When W in place of one Si atom 2.6 Å below the Si-terminated MnP-type RhSi(011) surface (axes b < a < c) is calculated with BEEF-vdW on rescaled rev-vdW-DF2 geometries (remark: the same calculation in rev-vdW-DF2 missed its lab check on pure metals; a whole plane shifted sideways, so it may depend on the slab's size; reference state: a whole plane shifted sideways, so it may depend on the slab's size), the E_seg (vs. equivalent site 4.2 Å deep, negative when this site is preferred) is -0.62 eV. When one aluminum atom substituting for nickel in the uppermost plane of the nickel-terminated (100) face of delta-Ni2Si (axes b < a < c) is calculated with r2SCAN+rVV10 on rescaled rev-vdW-DF2 geometries (remark: the same calculation in rev-vdW-DF2 missed its lab check on pure metals), the E_seg (vs. equivalent site 4.4 Å deep, negative when this site is preferred) is -1.03 eV.